DFT results

We ran r²SCAN on TiCo2CuAlGa (Pmm2) (1 + 1 superlattice) and found that its density of states within about 0.4 eV of the Fermi level is 0.551 states/eV per atom.

When TaRuSi (P-6m2) is calculated with TPSS, the density of states within about 0.4 eV of the Fermi level is 0.543 states/eV per atom.

When Cu2PdAuSn2 (I4mm) (1 + 1 superlattice) is calculated with HSE, the density of states within about 0.4 eV of the Fermi level is 0.260 states/eV per atom.

We ran GGA-PBEsol on Mg4Ag6InHg (P21/m) (2 + 2 superlattice) and found that its density of states within about 0.4 eV of the Fermi level is 0.243 states/eV per atom.

We ran HLE17 on CaRhGeN (P4/nmm) and found that its density of states within about 0.4 eV of the Fermi level is 0.237 states/eV per atom.

When Ti6MoFe (Pm-3) is calculated with v2-sregTM, the density of states within about 0.4 eV of the Fermi level is 1.710 states/eV per atom.

We ran r²SCAN on Sc4As2BiSb (R-3m) (2 + 2 superlattice) and found that its density of states within about 0.4 eV of the Fermi level is 0.196 states/eV per atom.

We ran OFR2 on ZrTiMo2Mg2C2 (P3m1) (1 + 1 superlattice) and found that its density of states within about 0.4 eV of the Fermi level is 0.696 states/eV per atom.

When Hf2Nb2C2SeS (P-6m2) (1 + 1 superlattice) is calculated with HSE, the density of states within about 0.4 eV of the Fermi level is 0.283 states/eV per atom.

We ran SCAN+rVV10 on Ti2CrWMn2 (P4mm) (1 + 1 superlattice) and found that its density of states within about 0.4 eV of the Fermi level is 0.568 states/eV per atom.

When ordered NbMo2.5W2.5 (P2/c) (2 + 2 superlattice) is calculated with r²SCAN, the density of states within about 0.4 eV of the Fermi level is 0.458 states/eV per atom.

When Zr8Co2IrPt (P4212) (2 + 2 superlattice) is calculated with r²SCAN, the density of states within about 0.4 eV of the Fermi level is 1.137 states/eV per atom.

We ran GGA-PBEsol on Ba4Pt2CuAu (R3m) (1 + 1 superlattice) and found that its density of states within about 0.4 eV of the Fermi level is 0.723 states/eV per atom.

We ran r²SCAN on Mg4Ru2CuAg (P4/mmm) (1 + 1 superlattice) and found that its density of states within about 0.4 eV of the Fermi level is 0.451 states/eV per atom.

When D03 TaW3 is calculated with AM05, the density of states within about 0.4 eV of the Fermi level is 0.408 states/eV per atom.

When Ti2FeRh (Fm-3m) is calculated with DFT-LDA, the density of states within about 0.4 eV of the Fermi level is 1.098 states/eV per atom and the largest spin moment on one atom is 0.000 μB.

When LaScPd2In2 (P-3m1) is calculated with r²SCAN, the density of states within about 0.4 eV of the Fermi level is 0.630 states/eV per atom.

When CuRuAl2 (P4/mmm) (3 + 3 superlattice) is calculated with r²SCAN, the density of states within about 0.4 eV of the Fermi level is 0.405 states/eV per atom.

When Mn4FeCoGe2 (P-4m2) (1 + 1 superlattice) is calculated with optB86b-vdW (remark: doubtful), the density of states within about 0.4 eV of the Fermi level is 0.707 states/eV per atom and the largest spin moment on one atom is 2.482 μB.

When Hf2TaNbSi2 (Pma2) (2 + 2 superlattice) is calculated with r²SCAN, the density of states within about 0.4 eV of the Fermi level is 0.498 states/eV per atom.

We ran GGA-PBEsol on TiNbC (P-3m1) (2 + 2 superlattice) and found that its density of states within about 0.4 eV of the Fermi level is 0.784 states/eV per atom.

We ran EV93 on Ag8InSbBi2 (P-4m2) (1 + 1 superlattice) and found that its density of states within about 0.4 eV of the Fermi level is 0.360 states/eV per atom.

When Lu2SbBi (R-3m) is calculated with GGA-PBEsol, the density of states within about 0.4 eV of the Fermi level is 0.173 states/eV per atom.

When Ba2Au2GaSn (Pmc21) (1 + 1 superlattice) is calculated with r²SCAN, the density of states within about 0.4 eV of the Fermi level is 0.564 states/eV per atom.

When In2SbAs (P4/nmm) (2 + 2 superlattice) is calculated with r²SCAN, the density of states within about 0.4 eV of the Fermi level is 0.505 states/eV per atom.

When Mg5Y (Cmmm) is calculated with vdW-DF-cx, the density of states within about 0.4 eV of the Fermi level is 0.621 states/eV per atom.

We ran LAK on Hf2CoNi (Amm2) and found that its density of states within about 0.4 eV of the Fermi level is 0.702 states/eV per atom.

We ran GGA-PBEsol on Co2TeSeS2 (Pm) (1 + 1 superlattice) and found that its density of states within about 0.4 eV of the Fermi level is 0.730 states/eV per atom.

When Y2Ag2SiGe (P-3m1) (2 + 2 superlattice) is calculated with DFT-LDA (remark: doubtful: the k-mesh, or the interpolation on it, may be too coarse), the density of states within about 0.4 eV of the Fermi level is 0.381 states/eV per atom.

When Sc2CoNiZn2 (Pmma) (1 + 1 superlattice) is calculated with WC, the density of states within about 0.4 eV of the Fermi level is 0.855 states/eV per atom.

When CrFeIr2 (Pmm2) is calculated with DFT-LDA, the density of states within about 0.4 eV of the Fermi level is 0.952 states/eV per atom.

We ran GGA-PBEsol on MnCdSe2 (P-6m2) (2 + 2 superlattice) (remark: not the ground state) and found that its density of states within about 0.4 eV of the Fermi level is 0.357 states/eV per atom, its spin polarisation near the Fermi level is 0.24 % and its largest spin moment on one atom is 4.107 μB.